We ran DFT (PBEsol) on neutral antisite Zn on the Cu sublattice (site 2 of 3) in Ca₂Cu₄Si₃Zn [P-4m2] (30-site supercell) and found that its average DOS within approximately ±0.4 eV of the Fermi level is 0.386 states/eV per atom.

When Al₈Hf₃Sc [P3m1] is calculated with MGGAC, the average DOS within approximately ±0.4 eV of the Fermi level is 0.351 states/eV per atom.

We ran vdW-DF3-opt2 on LaPt₄Zn [Cmmm] and found that its average DOS within approximately ±0.4 eV of the Fermi level is 0.430 states/eV per atom.

When a substitutional B impurity at the N site in AgBa₂CoN [P4/mmm] (1 out of 6) is calculated with r2SCAN meta-GGA, the average DOS within approximately ±0.4 eV of the Fermi level is 0.521 states/eV per atom.

We ran DFT (PBEsol) on a substitutional Y impurity at the In site in B2 InPd (1 out of 16) and found that its average DOS within approximately ±0.4 eV of the Fermi level is 0.352 states/eV per atom.

When neutral H at an interstitial site in Pd₃Rh [Pm-3m] (32-site supercell) is calculated with r2SCAN meta-GGA, the average DOS within approximately ±0.4 eV of the Fermi level is 1.537 states/eV per atom.

When Ag₂Hg₄Pd₃ [Fmm2] is calculated with r2SCAN meta-GGA, the average DOS within approximately ±0.4 eV of the Fermi level is 0.324 states/eV per atom and the mixing energy relative to Hg₄Ag₅ and Hg₄Pd₅ in the I4/mmm structure is -22.09 meV per atom.

When a substitutional Zn impurity at the Au site in AuS₂Sb₂ [P-1] (1 out of 6) is calculated with HSE12s, the average DOS within approximately ±0.4 eV of the Fermi level is 0.199 states/eV per atom.